Computed values

- K4H4O3 (R3m): hybrid DFT (HSE06) calculated least direct gap 5.87 eV
- SiC (P-3m1): hybrid DFT (HSE06) calculated least direct gap 2.78 eV, density 3.17 g/cm³; vs expt.: SiC (3C, F-43m): smallest direct gap 6.0 eV (298 K); SiC (4H, P63mc): density 3.16 g/cm³